compound & method & E$_{rel}$ (start = 0) [eV] \\
\hline
Si: silicon with 1 C, 1 F and 1 H added, and 3 Si removed, in charge state −1, structure 117fd5 & PBEsol & -2.73 \\